- tetragonal NbTaC₂ (space group No. 123), (110)-oriented surface, 4.4 Å film: LDA near-Fermi-level density of states (DOS, window half-width ≈ 0.2 eV) 0.365 states/eV per atom
- monoclinic ZnNa₆Ge₂ (space group No. 12): vdW-DF near-Fermi-level density of states (DOS, window half-width ≈ 0.2 eV) 0.068 states/eV per atom
- tetragonal ruthenium dioxide (space group No. 136), (100)-oriented surface, 4.5 Å film: PBEsol near-Fermi-level density of states (DOS, window half-width ≈ 0.2 eV) 0.904 states/eV per atom
- rock-salt YS (space group Fm-3m), (001) surface, 16.6 Å film: PBE+SOC near-Fermi-level density of states (DOS, window half-width ≈ 0.2 eV) 0.410 states/eV per atom